Simulation summary

WF6* + SiH3* → WF5* + SiH3F* on W(110) by rev-vdW-DF2 (remark: this method missed its lab check; an adsorbed state has a lower form, perhaps behind a barrier; DFT didn't follow the whole path; the top lies below the separated reactants or products) → activation barrier from the separately adsorbed reactants -0.01 eV
(CH3)2NNH2* + O* → CH3N(CH2)NH2* + OH* over Ru(0001) at an O precoverage of 9.8 per nm², 1.02 nm² cell by RPBE//rev-vdW-DF2 → activation barrier from the separately adsorbed reactants 1.07 eV, energy of the transition state less that on the clean surface, both relative to the gas 0.48 eV
reaction Al(C2H5)3* + ZrCpCl3* → Al(C2H5)3Cl* + ZrCpCl2* on Al-terminated D023-ZrAl3(110) by optB88-vdW//rev-vdW-DF2 (remark: the same calculation in rev-vdW-DF2 missed its lab check) → activation barrier from the separately adsorbed reactants 0.66 eV
the reaction Rh(MeCp)(chd)* + O* → Rh(cyclo[CH2CHCHCHCHCH])(MeCp)* + OH* on Rh(100), chd: 1,3-cyclohexadiene by RPBE//rev-vdW-DF2 (remark: an adsorbed state has a lower form, perhaps behind a barrier; a lower minimum lies just before the saddle) → activation barrier from the separately adsorbed reactants 0.11 eV